First-principles data

| crystal | space group | functional | result |
|---|---|---|---|
| K2Zn(SeO3)2 | R-3m | r²SCAN, of the electrons alone | optical anisotropy Δn 0.198; n 1.763 |
| Ca4HF8 | R-3m | r2SCAN meta-GGA | formation energy from the elements -3.89 eV atom⁻¹ |